Crystal & System & Functional & Spin density integrated over the atom's Voronoi cell [electrons] & PAW-sphere s spin population of the atom [electrons] & p-projected spin magnetization within the atom's PAW sphere [electrons] \\
\hline
Si-I & complex formed by an In substitutional and a Fe interstitial defect, charge 0, spin 3/2, about C2v symmetry, nucleus: Si with 4 Si at 2.35 to 2.36 Å, 5.95 Å from the atom with the most spin, mean of 2 alike & HSE & 0.010 & 0.001 & 0.003 \\